Within DFT (r2SCAN), UFeSi₂ (Pnma) is found to have a formation energy of -0.44 eV per atom.
Tc3Al (Fm-3m) was studied in DFT (r2SCAN), where its formation energy equals -0.17 eV per atom.
YBeZrN3 (Cmcm) was studied in DFT (r2SCAN), where its formation energy equals -1.64 eV per atom.
Within DFT (r2SCAN), KMoReO₆ (P4/nmm) (without spin polarization) is found to have a formation energy of -2.02 eV per atom.